Computed values

Within ωB97M-V//ωB97X-D3(BJ), gaseous GaClI (name: chloroiodogallium) is found to have an energy of the relaxed cation relative to the cation at the neutral geometry of -1.04 eV and an energy change on structural relaxation of the anion after vertical electron attachment of -0.71 eV. Mg on Al's site in NiAl in Pm-3m was studied in r²SCAN, where its partial charge on magnesium from Bader analysis equals 1.60 e, its Mg magnetic moment equals 0.0 μ_B, its relaxation volume ΔV_rel equals 3.2 Å3, its nearest Mg–Ni separation equals 2.55 Å and its nearest Mg–Al separation equals 2.86 Å. A Si atom (in H8NSi3; bonded to 2 H and N, and to Si of the surface) of reacted trisilylamine (split into H8NSi3 (on Si) and H (on Si)) on pristine p(2×2)-reconstructed Si(100) with buckled dimers (adsorbed at a surface density of 0.85 × 10¹⁴ per cm²) was studied in r²SCAN ΔSCF on r²SCAN+rVV10 geometries (remark: not checked against measurements; other products may be lower), where its chemical shift of the silicon 2p3/2 binding energy relative to silicon bound to 3 H and N in SiH3(NSi2H6) vapour equals -1.22 eV, its initial-state part of the Si 2p3/2 shift (relative to Si bonded to 3 H and N in gaseous SiH3(NSi2H6)) equals 0.98 eV and its final-state (screening) part of the Si 2p3/2 shift (relative to Si bonded to 3 H and N in gaseous SiH3(NSi2H6)) equals -2.20 eV. Within rev-vdW-DF2, an adlayer of CHC on Ni/Si-terminated NiSi(010) (axes b < a < c) (1.16 nm² cell) (remark: not checked against measurements; the surface itself rearranges) is found to have an average formation energy per adsorbate at a coverage of 10.4 nm⁻², relative to gas-phase CH4 and H2 of 3.59 eV. Within r²SCAN ΔSCF on r²SCAN+rVV10 geometries, a Hf atom (in Cl3H2HfO3Zr; bonded to 2 O and 3 Cl) of the adsorbed product of the step Zr-O-H* + HfCl4 → Zr-O-HfCl3* + HCl (earlier: ZrCl4 binds at O-H and loses Cl as HCl, then H2O replaces the grafted group's Cl with OH, releasing HCl (three times)) on OH-terminated α-cristobalite SiO2(101) bearing 4.9 single Si–OH groups per square nanometer (adsorbed at a surface density of 0.61 × 10¹⁴ per cm²) (remark: not checked against measurements; the product may have lower forms; less sure for a transition metal in a compound) is found to have a ΔBE(Hf 4f7/2) vs. gas-phase HfCl4 (reference Hf bonded to 4 Cl) of -1.25 eV, an initial-state contribution to the hafnium 4f7/2 chemical shift from hafnium with 4 bonded chlorine neighbours in HfCl4 vapour of -0.63 eV and a Hf 4f7/2 core-level shift minus its initial-state part, relative to Hf bonded to 4 Cl in gas-phase HfCl4 of -0.62 eV. Cl on C's site next to Si on C's site in 4H-SiC in P63mc (4H polytype, charge +3, C1 symmetry, local vibrational mode: the highest of 2, in a phonon gap) was studied in r²SCAN (remark: its lab check passed, but had no case like this), where its harmonic vibrational frequency shift on substituting ³⁰Si for the defect's ²⁸Si equals -9.6 cm^-1. the gas-phase dissociative ionization e⁻ + HfCl4(NHMe2) → HfCl4 + HNMe2⁺ + 2 e⁻ was studied in ωB97M-V//ωB97X-D3(BJ) (remark: not checked against measurements), where its thermochemical onset at 0 K equals 9.35 eV. Within r²SCAN+rVV10, the reaction P-O + NH3 → P-NH2 + H-O of one molecule with one P-O bond in P2O5-SiO2 glass with an atomic ratio Si:P of 8:1 (model composition Si32P4O74) (at one 1.57 Å bond picked as typical, with the attacked P bonded to 4 O, and the leaving O to 1 P and 1 Si at an angle of 134° to the bond, before the molecule comes) (remark: the glass is a bond-switching model) is found to have a net atomic charge on the attacked P (Bader) of 3.77 e and a net Bader charge on the departing O of -1.59 e. Within optB88-vdW//rev-vdW-DF2, the decomposition of surface-bound SiCl2 to surface-bound SiCl and chlorine adatom on Mo(321) (remark: the same calculation in rev-vdW-DF2 missed its lab check; no saddle, as the path falls straight to the products; a reactant or product has no intact minimum; further bonds break past the saddle) is found to have a maximum energy along the proposed reaction path, relative to the gas-phase reactant of -3.80 eV. In_Al in AlSb (charge q = 0, n_def = 1×10²⁰ cm⁻³) was studied in r²SCAN + T-matrix and Boltzmann transport (remark: this method missed its lab check), where its drop in κ_lat at T = 300 K equals 50 % and its excess thermal resistivity at 300 K equals 16 m K/kW. Within ωB97M-V//ωB97X-D3(BJ), the gas-phase dissociation (SiMeCl2)2⁺ → CH3SiClSiCl2CH3 + Cl⁺ (parent molecule: 1,1,2,2-tetrachloro-1,2-dimethyldisilane) (remark: not checked against measurements) is found to have a dissociation energy at 0 K of 8.70 eV. A substrate-free layer, 0.62 nm thick, parallel to the (111) plane of NiSi2 in Fm-3m, No. 225 (6-atomic-layer slab, both surfaces Si-terminated, unrelaxed spacing of 0.78 Å to the subsurface Ni layer, ordered O adlayer (8 atoms/nm²) on the top surface, T = 300 K, transport along [1-21]) was studied in PBEsol on rescaled r²SCAN geometries (remark: not checked against measurements), where its G_ball/W (ΔEF = -0.2 eV) equals 2.44 G₀/nm, its G_ball/W (ΔEF = -0.1 eV) equals 2.58 G₀/nm, its G_ball/W (ΔEF = +0.1 eV) equals 3.70 G₀/nm and its G_ball/W (ΔEF = +0.2 eV) equals 4.21 G₀/nm. Within rev-vdW-DF2//r²SCAN+rVV10, MoO2Cl2 adsorbed on a full inhibitor layer of hexamethyldisilazane (bound by SiMe3(NHSiMe3) + H* → SiC3H9* + SiC3H11N; 2.7 per nm²), less one molecule per cell, on amorphous Al2O3 with 7.2 OH per nm² (1.11 nm² cell) (remark: not checked against measurements; one patch of a glass that a learned potential made; the slab has a lower form) is found to have a non-dissociative adsorption energy (negative if bound) of -0.96 eV. Within r²SCAN, interstitial H in VSi2 in P6222 (another low site, H next to 2 V and 2 Si, 1.62 Å from the nearest ideal Si site) is found to have a nearest H–V separation of 1.73 Å and a nearest H–Si separation of 1.75 Å. the reaction Nb(N(CH3)2)* + H* → Nb* + HN(CH3)2* on Si-terminated NbSi2(10-12) was studied in optB88-vdW//rev-vdW-DF2 (remark: this method puts whole depositions too far uphill; the surface itself rearranges), where its reaction energy with each species adsorbed separately equals 0.82 eV. Within HSE06 on r²SCAN geometries, an O atom (bonded to 1 In, 1 Ga and 1 Zn; 2.37 Å from the defect) at interstitial H (charge +1; as a hydroxyl; nearest metals Zn at 2.5 Å, Zn at 2.6 Å, In at 2.7 Å, Zn at 2.9 Å and Zn at 3.0 Å) in amorphous InGaZnO4 (cooled at 3 K/ps) (remark: such values missed their lab check; a learned potential made the glass) is found to have a C_Q(¹⁷O) of 4.08 MHz. Within harmonic transition-state theory on r²SCAN+rVV10//rev-vdW-DF2, the decomposition of surface-bound CH3NHC to surface-bound CH3NC and hydrogen adatom on W(110) (remark: the same calculation in rev-vdW-DF2 missed its lab check on barriers) is found to have a base-10 logarithm of the forward reaction rate constant in s⁻¹ at 200 °C of 3.6, a base-10 logarithm of the forward reaction rate constant in s⁻¹ at 300 °C of 5.4, a base-10 logarithm of the forward reaction rate constant in s⁻¹ at 400 °C of 6.7 and a log10 of the reverse rate coefficient in s⁻¹ per surface site at 300 °C, for unit coverages of the reacting species of -3.5. the gas-phase reaction Al(CH3)3 + SiH(OSiH3)3 → Al(Si(OSiH3)3)(CH3)2 + CH4 (second reactant: a molecular model of a hydride; surface modeled: silica) was studied in PBE0-D3(BJ)//ωB97X-D3(BJ) (remark: not checked against measurements), where its ΔH‡ (298 K, singlet path, vs. separated reactants) equals 115.6 kJ mol⁻¹. Interstitial Cl in In4AsP3 in P-43m (an ordered alloy) was studied in r²SCAN+rVV10 with HSE06 band edges (remark: a lower state may be missing), where its maximum stable charge state, q_max equals 1 e and its lowest stable charge state equals -1 e. Within HSE06 on r²SCAN geometries, an O atom (bonded to 3 Ga; 3.58 Å from the defect) at an O vacancy holding one H (charge -1; as H on metal; the missing O was bonded to 4 Ga; nearest metals Ga at 1.7 Å, Ga at 2.0 Å, Ga at 2.2 Å, Ga at 2.2 Å and Ga at 3.3 Å) in amorphous InGaO_x (In/Ga = 1/2) (remark: such values missed their lab check; a learned potential made the glass; it may ionize in a larger cell; metals trap two of the electrons, and in HSE06 such forms are almost never as stable as charge +1) is found to have a C_Q(¹⁷O) of 6.19 MHz. Within optB88-vdW//r²SCAN+rVV10, the reaction Ru(acac)2(CO)2 → Ru(acac)(CO)2* + acac* (Ru(acac)2(CO)2 = bis(acetylacetonato)dicarbonylruthenium) at a full inhibitor layer of (dimethylamino)trimethylsilane (bound by SiMe3(NMe2) → SiC5H14N* + ½ H2; 1.9 per nm²) on clean Ru(0001) (supercell area of 1.57 nm²) (remark: not checked against measurements; the inhibitors move aside, over an unknown barrier) is found to have an adsorbed-product state energy with respect to the isolated reactants of -0.40 eV. the alpha-PbO2-type polymorph of TiO2 with 1 scandium and 1 antimony co-substituted for titanium in every 8 formula units (space group C2, fully optimized lattice, most stable atomic arrangement found) was studied in r²SCAN+rVV10 (remark: not checked against measurements; the α-PbO2-type cell's phonons weren't tested), where its min. lattice const. equals 4.587 Å, its middle lattice parameter equals 4.958 Å, its largest unit cell length equals 5.552 Å, its cell volume divided by the number of formula units equals 31.57 Å3 and its maximum atomic offset with respect to the ideal structure equals 0.16 Å. defective WZ Zn0.67Mg0.33O with an uncompensated vacancy fraction of 6.25% on the O sublattice (zero stress, single Zn32Mg16O45 SQS, monodomain state) was studied in HSE06 (remark: the same calculation in r2SCAN+rVV10 missed its lab check), where its d33 equals 11.4 pm/V, its d31 equals -5.0 pm/V, its d15 equals -6.6 pm/V and its effective d33,f of a film clamped by its substrate, along c equals 6.65 pm/V. AlH(CH3)F* on Al/Rh-terminated RhAl(110) was studied in r²SCAN+rVV10//rev-vdW-DF2 (remark: the same calculation in rev-vdW-DF2 missed its lab check on binding energies), where its harmonic-oscillator adsorption free energy at 10 Pa, 200 °C equals -1.76 eV, its harmonic-oscillator adsorption free energy at 10 Pa, 300 °C equals -1.49 eV and its harmonic-oscillator adsorption free energy at 10 Pa, 400 °C equals -1.23 eV.